## thermal atomic layer deposition of Rh on Rh(211) from Rh(CH2CHCH2)(CO)2 and HCOOH, with Rh(CH2CHCH2)(CO)2 dosed first, doses: 10 Pa for 2 s then 100 Pa for 10 s, with 5 s purges
a mean-field microkinetic model on optB88-vdW//rev-vdW-DF2 (worse than guessing on published processes) results
remark: this model missed its lab check; every site acts as a step edge in the model; the precursor already loosens a ligand as it lands; the model has no sink for the precursor's carbon, so any that stays limits growth; no growth of Rh, with solid C favoured; that may be false, as this functional puts deposition too far uphill; not yet steady
net Rh gain per ALD cycle at a substrate temperature of 100 °C: 0.018 atoms/nm²